Calculated properties

Compound; Symmetry; System; Theory; Remark; Result
surface reaction SiH3Cl(ads) → SiH3(ads) + Cl(ads) on Co/Si-terminated CoSi(100) initially covered with PF3 at 4.3 per nm²; -; 1.17 nm² cell; harmonic transition-state theory on optB88-vdW//rev-vdW-DF2; "the same calculation in rev-vdW-DF2 missed its lab check on clean surfaces' barriers; it may split as it lands"; "decadic logarithm of the forward rate coefficient in s⁻¹ at 200 °C 3.6; decadic logarithm of the forward rate coefficient in s⁻¹ at 300 °C 5.1; decadic logarithm of the forward rate coefficient in s⁻¹ at 400 °C 6.1"
HfO2(-111) (monoclinic, clean surface); -; F atom (bonded to 2 Hf of the surface) of the adsorbed product of the step WF6 → WF5* + F*, coverage 0.76 per nm²; r²SCAN on r²SCAN+rVV10 geometries; the product may have lower forms; "Bader effective charge of fluorine in the ground state -0.77 e; Q_Bader of F (final state, incl. core-hole charge) -0.02 e; Bader electrons gained by the adsorbate upon core-hole creation (overestimates the charge transfer) 0.20"
non-crystalline In2O3; -; "O atom (bonded to 3 In; 2.80 Å from the defect) at interstitial H (charge -1; as a hydroxyl; nearest metals In at 2.6 Å, In at 2.7 Å, In at 2.7 Å, In at 2.9 Å and In at 3.5 Å)"; r2SCAN meta-GGA; "not checked against measurements; a learned potential made the glass; it may ionize in a larger cell; metals trap two of the electrons, and in HSE06 such forms are almost never as stable as charge +1; includes a lasting rearrangement of the glass; without the cell's charged background, about 0.2 eV higher per unit of positive charge; with the core hole its sign may differ"; "initial-state oxygen 1s core-electron binding energy minus its mean value in the film without defects -0.36 eV; O 1s BE shift (initial state only, same atom, defective minus pristine) -0.59 eV"
W at the coincidence interface of Mo(110) with two sheets of graphene; -; one solute atom per 1.12 nm², matched at 16:22 surface cells, rotated by 6.2°, graphene strained by -0.1% and -2.6%; r²SCAN+rVV10; "not checked against measurements; an idealized interface, with no sites tried inside the graphene"; free-surface segregation energy from a substitutional site in bulk Mo (negative if bound) (solute on the graphene fracture surface) 7.78 eV
Ta self-diffusion along the Σ11 (332)[1-10] symmetric tilt grain boundary in bcc Ta; -; -; RPBE; the same calculation in r2SCAN missed its lab check; "vacancy formation energy of Ta 1.59 eV; formation energy E_f of the Ta self-interstitial defect 2.10 eV"
CoSi2(110) slab with one Mo atom substituted at the Co site 3.8 Å below its Co/Si-terminated surface; -; -; BEEF-vdW on rescaled rev-vdW-DF2 geometries; "the same calculation in rev-vdW-DF2 missed its lab check on pure metals; metastable, as the impurity lies lower away from the site"; Mo_Co defect formation energy (μ_Mo from solid Mo, μ_Co from ferromagnetic bulk Co) 1.93 eV
amorphous In-Ga-Zn oxide (In:Ga:Zn = 1:4:1); -; "15 non-hydroxyl O atoms (those within 4 Å of the defect) at interstitial H (charge +1; as a hydroxyl; nearest metals Ga at 2.3 Å, Ga at 2.4 Å, Ga at 2.7 Å, Ga at 3.0 Å and Ga at 3.0 Å)"; r2SCAN meta-GGA; "not checked against measurements; a learned potential made the glass; without the cell's charged background, about 0.2 eV higher per unit of positive charge"; mean initial-state O 1s core-level shift (CLS) in binding energy vs. the same atoms without the defect 0.11 eV
reaction Ru(dmbd)(CO)3* → Ru(dmbd)(CO)2* + CO* on Ru(0001) precovered with 3.8 CO per nm²; -; 1.59 nm² cell, dmbd: 2,3-dimethylbutadiene; rev-vdW-DF2; "this method missed its lab check on clean surfaces' barriers; a ligand is bound by another atom than usual; an adsorbed state may be short-lived"; E_a from the adsorbed reactant 0.33 eV
wurtzite GaN; P63mc; In on Ga's site next to Mn on Ga's site, charge +1, spin 3/2, about C1 symmetry, nucleus: Ga with 4 N at 1.93 to 1.97 Å, 3.21 Å from the atom with the most spin; PBEsol on HSE06 geometries; -; "e²qQ/h for ⁶⁹Ga 11.5 MHz; spin density integrated over the atom's Voronoi cell 0.015 electrons"
solid Ag3(C5HF6N2)3 (C5HF6N2 has SMILES FC(F)(F)c1cc(C(F)(F)F)[n-]n1); -; molecular crystal, space group P-1, 2 formula units per primitive cell, an ordered model of a disordered crystal; r²SCAN+rVV10//rev-vdW-DF2; "the same calculation in rev-vdW-DF2 missed its lab check on differences between like compounds; melting and decomposition are ignored; a very soft mode may overstate the entropy and pressure"; "log10 of the vapor pressure in Pa at 25 °C -15.6; log10 of the vapor pressure in Pa at 100 °C -8.1; log10 of the vapor pressure in Pa at 150 °C -4.6; log10 of the vapor pressure in Pa at 200 °C -1.8; T_sub at a vapor pressure of 1 Torr 571 K"
SiH3(NMe2) adsorbed on bare monoclinic ZrO2(001); -; coverage 0.93 per nm², intact; r²SCAN+rVV10; "not checked against measurements; the surface is metastable, as it has a lower form; at best metastable, as a reacted form is lower in r2SCAN+rVV10"; binding energy to the surface (negative if bound) -2.14 eV
low quartz (silica); -; nearest-neighbor Sn_{Si}–As_{Si} pair, charge 0, spin 1/2, about C1 symmetry, nucleus: O with 1 Si at 1.63 Å and 1 As at 1.75 Å, 1.75 Å from the atom with the most spin; HSE06 hybrid DFT; this charge is never the stable one; "¹⁷O A_iso -37.8 MHz; ¹⁷O dipolar hyperfine coupling T (A∥ = a_iso + 2T) -9.69 MHz; eQV_zz/h at the ¹⁷O nucleus -7.46 MHz; η_Q 0.33; spin density integrated over the atom's Voronoi cell 0.053 electrons; N_s↑ − N_s↓ in the atom's PAW sphere 0.004 electrons"
amorphous gallium zinc oxide with an atomic Ga:Zn ratio of 1:2; -; "O atom (bonded to 2 Ga and 1 Zn; 2.97 Å from the defect) at an O vacancy (charge 0; the missing O was bonded to 2 Ga and 2 Zn; nearest metals Ga at 1.5 Å, Zn at 1.5 Å, Ga at 1.9 Å, Zn at 2.9 Å and Ga at 3.5 Å)"; r2SCAN meta-GGA; "such values missed their lab check; a learned potential made the glass"; "oxygen-17 quadrupolar coupling C_Q 4.59 MHz; asymmetry parameter η of the electric field gradient tensor 0.19"
isolated slab with 5 metal-atom layers built from bulk P21/c Hf0.5Zr0.5O2 in the (-111) orientation; -; Hf and Zr in alternate planes, with 5 H2O taken up on each face per 44 Å² cell; one-shot HSE06 on r²SCAN+rVV10 orbitals and geometries; "not checked against measurements; some molecules are loosely bound and turn easily; sensitive to the arrangement of H; the k-mesh can miss a band edge"; E_vac − E_CBM(bulk) at the face with the lower vacuum level 0.95 eV
amorphous In-Ga-Zn-O (In:Ga:Zn = 2:1:3); -; O atom (bonded to 2 In, 1 Ga and 1 Zn at 1.92 to 2.33 Å), defect-free, quenched sample 7; HSE06 on r²SCAN geometries; "such values missed their lab check; a learned potential made the glass"; oxygen-17 quadrupolar coupling C_Q 3.36 MHz
wurtzite aluminum nitride; -; nearest-neighbor v_{N}–v_{Al} pair, net spin 1 μB at charge +1 and 0 μB at charge 0, in a metastable form at charge 0; DD-r²SCAN; such values missed their lab check; "emission FWHM at 0 K for electron capture in charge state +1 0.59 eV; emission bandwidth at 0 K for hole capture by a center of charge 0 0.54 eV"
2H-MoS2; P63/mmc; N on S's site next to a vacancy of S, 2H polytype, at the measured lattice, charge -1, C3v symmetry, local vibrational mode: the highest of 2, 2-fold degenerate; RPBE; -; harmonic vibrational frequency 652 1/cm
Si–Si bond rupture on H₂O attack in aqueous medium (silicon represented by the cluster Si(SiH3)F2–SiH3); -; no further explicit waters, etchant at 1 mol/L, direct path with no adduct; DLPNO-CCSD(T)/CBS//B3LYP-D4 plus ωB97M-V/SMD solvation; this method missed its lab check; "ΔG‡(25 °C, largest rise from reactants or any earlier minimum) 151.6 kJ/mol; log₁₀(k_TST/s⁻¹) per bond (pure H₂O, 25 °C) -13.8"
(111) superlattice composed of the perovskites CaTiO3 and CaHfO3; -; 2 and 2 cation planes in turn, stress-free, space group Pc, pseudocubic axes a ≤ b ≤ c, single domain at 0 K and fixed strain; r²SCAN+rVV10 with PBEsol's Born charges and ε∞; "this method missed its lab check; r2SCAN+rVV10 overestimates undoped CaTiO3's permittivity"; "lowest eigenvalue of ε(0) 51.8; median eigenvalue of the static permittivity tensor ε_s 68.8; static dielectric constant κ along the highest-permittivity principal axis 74.1"
single interstitial Ga atom in a-W39Si23N38; -; relaxed from the largest voids, mean over sites; r2SCAN meta-GGA; "not checked against measurements; a learned potential made the glass; the glass settled further at some sites"; solution energy relative to bulk Ga 0.10 eV
clean Cu(100); -; "N atom (in N2; bonded to N, and to Cu of the surface) of reacted N2O (split into N2 (on Cu) and O (on Cu)), coverage 0.99 per nm²"; PBEsol ΔSCF on r²SCAN+rVV10 geometries; other products may be lower; binding energy of the N 1s photoemission line (zero at the Fermi level, calibrated using one measured line) 400.59 eV
polar o-ZrO2 co-doped with cation-site Al (6.25%) and anion-site H (3.12%); -; stress-free, one quasi-random Zr30Al2O62H2 cell, uniform polarization reversal with oxygen crossing the cation planes, through Pbcm; DFT-LDA; "the same calculation in r2SCAN+rVV10 missed its lab check; real films switch at far lower fields"; "intrinsic E_c from the steepest slope of the path (forward) 13.9 MV/cm; backward-switching intrinsic E_c, from the steepest gradient of the energy–polarization path 12.9 MV/cm"
wz-Zn0.67Mg0.33O with Ce and compensating vacancies on 4.17% and 4.17% of the cation lattice sites, respectively; -; stress-free, one quasi-random Zn28Mg16Ce2O48 cell, uniform polarization reversal through the layered hexagonal structure; r²SCAN+rVV10; -; "volume per cation at the transition state 22.77 Å^3; c/a ratio at the transition state 1.311; calculated energy band gap (at the transition state) 1.43 eV"
amorphous In-Ga-Zn-O (In:Ga:Zn = 3:2:1); -; "O atom (bonded to 1 In and 2 Ga; 3.17 Å from the defect) at interstitial H (charge -1; as H on metal; nearest metals Zn at 1.8 Å, In at 1.8 Å, In at 2.7 Å, Zn at 3.3 Å and Zn at 3.3 Å)"; HSE06 on r²SCAN geometries; "such values missed their lab check; a learned potential made the glass; usually not the lowest form at this charge"; oxygen-17 quadrupolar coupling C_Q 5.76 MHz
isolated slab with 6 metal-atom layers built from bulk P21/c Hf0.5Zr0.5O2 in the (001) orientation; -; Hf and Zr in alternate planes, 2×1 cell, bare, doped with 2 Sc for Hf and 1 O vacancy per 53 Å² cell, dopants in the outermost cation layer at the face with the lower vacuum level before doping; one-shot HSE06 on r²SCAN+rVV10 orbitals and geometries; "not checked against measurements; the k-mesh can miss a band edge"; "vacuum level minus VBM at the face whose vacuum level was higher before doping 8.86 eV; ionisation energy at the face with the lower vacuum level before doping 8.15 eV; EA on the side with the higher vacuum level before dopant incorporation 3.25 eV; EA of the face with the lower vacuum level before doping 2.55 eV; calculated energy band gap (counting any surface states) 5.60 eV"
clean Co(0001); -; ordered monolayer of the carboxylic acid C12H24O3 (R-COOH → RCOO* + ½ H2, R = 11-hydroxyundecyl), 5.44 molecules per nm², 2 per cell; rev-vdW-DF2; -; "n(gauche) for the tail bonds 0 per cell; average number of bonds between adsorbate and surface, N_b 2.5 per molecule; average distance from the adsorbate's O to the surface Co atoms it is bonded to 2.04 Å"
reaction Rh(EtCp)(chd)* + O* → Rh(cyclo[C(CHCH3)CHCHCHCH])(chd)* + OH* on Rh(111) precovered with 7.6 O per nm²; -; 1.57 nm² cell, chd: 1,3-cyclohexadiene; optB88-vdW//rev-vdW-DF2; "the same calculation in rev-vdW-DF2 missed its lab check on clean surfaces' barriers; the layer has a lower arrangement that the search missed; the layer rearranges into a lower form than its reference; the search may have missed a lower arrangement of the layer; it binds differently on the clean surface; the clean surface's cell may differ in width"; ΔΔE_TS (covered − clean, each vs. gas phase) 0.72 eV
amorphous Ga-Zn oxide (Ga:Zn = 2:1); -; "Zn atom (neighbours O at 1.87, 1.98, 1.99 and 2.10 Å; nearest metal Ga at 2.77 Å), defect-free, quenched sample 7"; LAK ΔSCF on r²SCAN geometries; "not checked against measurements; a learned potential made the glass"; ΔBE(Zn 2p) relative to the Zn mean in the defect-free film 0.47 eV
bare Al(111); -; "reaction WCl4* → WCl3* + Cl* (further dissociation; following WCl5 → WCl4* + Cl*; the grafted W is bonded to four Al of the surface), 1.10 nm² cell"; transition-state theory on r²SCAN+rVV10; "not checked against measurements; a lower path may exist; the saddle may be that of another motion"; "log10 k (k in s⁻¹) at 100 °C 5.3; log10 k (k in s⁻¹) at 200 °C 7.1; log10 k (k in s⁻¹) at 300 °C 8.2; log10 k (k in s⁻¹) at 400 °C 9.0"
Pca2₁ ZrO2 with 12.5% Sc on cation sites, compensated by vacancies on 3.12% of O sites; -; (111) film at 0% biaxial strain, one quasi-random Zr28Sc4O62 cell, single domain, axis 1 the long one and 3 along the polarization as counted from fluorite; DFT (PBEsol); not checked against measurements; "e31 piezoelectric coefficient 1.24 C m⁻²; e32 piezoelectric coefficient -1.42 C m⁻²; e15 piezoelectric coefficient 0.07 C m⁻²; e24 piezoelectric coefficient 0.90 C m⁻²"
amorphous gallium zinc oxide with an atomic Ga:Zn ratio of 5:1; -; "Ga atom (bonded to 4 O; 3.96 Å from the defect) at an O vacancy (charge 0; the missing O was bonded to 3 Ga; nearest metals Ga at 1.4 Å, Ga at 1.6 Å, Ga at 2.0 Å, Ga at 2.8 Å and Zn at 3.1 Å)"; r2SCAN meta-GGA; "such values missed their lab check; a learned potential made the glass"; "⁷¹Ga C_Q 17.5 MHz; asymmetry parameter η of the electric field gradient tensor 0.25"
interstitial Zr inside the layer in free-standing monolayer ZrNCl (β); -; -; HSE06 hybrid DFT; "the same atoms are lower as another defect; such sites, shapes and spins missed their lab check"; "total spin magnetisation (q = +2) 2 μ_B; total spin magnetisation (q = +1) 1 μ_B; total spin magnetisation (q = 0) 0.0 μ_B"